{"compound": "luzonite Ga3AlAs4", "space_group": "P-43m", "system": "Pt on Al's site, an ordered alloy", "method": "r2SCAN", "remark": "this charge state isn't settled", "nearest-neighbour Pt–As distance, charge state +1 [Å]": 2.40, "off-center displacement of Pt (charge state +1) [Å]": 0.20, "nearest-neighbour Pt–As distance, charge state 0 [Å]": 2.41, "off-center displacement of Pt (charge state 0) [Å]": 0.18, "nearest-neighbour Pt–As distance, charge state -1 [Å]": 2.42, "off-center displacement of Pt (charge state -1) [Å]": 0.00}